Calculated properties

α-cristobalite SiO2(101) with a single-silanol density of 4.9 nm⁻², reaction O-WF5* + glycol → O-WF4(OCH2CH2OH)* + HF (co-reactant's ligand exchange; following O-H* + WF6 → O-WF5* + HF; the grafted W is bonded to one O of the surface), 1.63 nm² cell; transition-state theory on rev-vdW-DF2//r2SCAN+rVV10 (remark: r2SCAN+rVV10 missed its lab check on barriers); log10 of the rate constant (s⁻¹) for reaction from the adsorbed state at 400 °C: 4.9
β-phase Si3N4 (0001) surface functionalized with NH2 at 6.0 groups/nm² and NH at 6.0 groups/nm², etch step (*N)2(*NH)SiCl + HF(g) → (*N)2(*NH)SiF + HCl(g) (HF replacing Cl), 1.50 nm² cell; transition-state theory on rev-vdW-DF2//r2SCAN+rVV10 (remark: r2SCAN+rVV10 missed its lab check on barriers); log10 of the rate constant in s⁻¹ for reaction from the adsorbed state at 25 °C: -14.3; log10 of the rate constant in s⁻¹ for reaction from the adsorbed state at 250 °C: -2.3; log10 of the rate constant in s⁻¹ for reaction from the adsorbed state at 600 °C: 4.0